[DFT (r2SCAN)] Rb5AuO2Te (P4/mmm) (remark: doubtful): hole mass (harmonic mean over directions) = 2.196 m_e
[DFT (PBEsol)] YbCs2Cl4 (No. 139), at 1.5 GPa (remark: without LO-TO splitting): top optical phonon = 281 cm⁻¹